DFT (r2SCAN) run on (131)-oriented SrMg₄Ga₂ surface [Cmmm], outermost layer Ga, subsurface 2 Mg finished: change in distance of the outermost Ga atoms from the slab midplane on relaxation = -0.18 Å
DFT (r2SCAN) run on (110)-oriented Sr₂CoZnN surface [P4/mmm], outermost layer a half layer of Sr, subsurface CoZnN finished: E_vac − EF = 2.5 eV
DFT (r2SCAN) run on low quartz (silicon(IV) oxide), Al(Si)-Kᵢ complex finished: (+/0) donor level above the valence band = 0.02 eV
DFT (r2SCAN) run on (0001)-oriented Nb₂Mn₃Ni surface [P6₃/mmc], outermost layer Ni, subsurface Nb finished: E_vac − EF = 3.6 eV